DFT results

r2SCAN+rVV10//rev-vdW-DF2 run on CH3CH2NCH2 adsorbed on Al-terminated Ni2Al3(10-11) (remark: the same calculation in rev-vdW-DF2 missed its lab check on binding energies) finished: harmonic free energy of adsorption at 10 Pa and 200 °C = -1.34 eV, harmonic free energy of adsorption at 10 Pa and 300 °C = -1.06 eV, harmonic free energy of adsorption at 10 Pa and 400 °C = -0.78 eV
r2SCAN+rVV10//rev-vdW-DF2 run on Ti(CH3CH(CH3)O)4 adsorbed on Si/Ti-terminated C54-TiSi2(131) (axes a < b < c) (remark: the same calculation in rev-vdW-DF2 missed its lab check on binding energies) finished: harmonic free energy of adsorption at 10 Pa and 200 °C = -2.26 eV, harmonic free energy of adsorption at 10 Pa and 300 °C = -1.90 eV, harmonic free energy of adsorption at 10 Pa and 400 °C = -1.55 eV
optB88-vdW//rev-vdW-DF2 run on Al(C2H5)2Cl on the Al/Cu-terminated η2-CuAl(001) surface, with a the longest and b the shortest cell axis (remark: the same calculation in rev-vdW-DF2 missed its lab check on binding energies) finished: harmonic free energy of adsorption at 10 Pa and 200 °C = -0.47 eV, harmonic free energy of adsorption at 10 Pa and 300 °C = -0.19 eV, harmonic free energy of adsorption at 10 Pa and 400 °C = 0.08 eV
r2SCAN+rVV10//rev-vdW-DF2 run on cyclo-CH(SiI3)CHCHCHCH adsorbed on the Co/Si-terminated CoSi2(110) surface (remark: the same calculation in rev-vdW-DF2 missed its lab check on binding energies) finished: harmonic free energy of adsorption at 10 Pa and 200 °C = -0.37 eV, harmonic free energy of adsorption at 10 Pa and 300 °C = -0.03 eV, harmonic free energy of adsorption at 10 Pa and 400 °C = 0.30 eV
rev-vdW-DF2 run on Al(CH3)2Cp adsorbed on Al-terminated D023-ZrAl3(110) (remark: this method missed its lab check on binding energies; some starts fell apart, so it may be short-lived) finished: harmonic free energy of adsorption at 10 Pa and 200 °C = 0.03 eV, harmonic free energy of adsorption at 10 Pa and 300 °C = 0.33 eV, harmonic free energy of adsorption at 10 Pa and 400 °C = 0.63 eV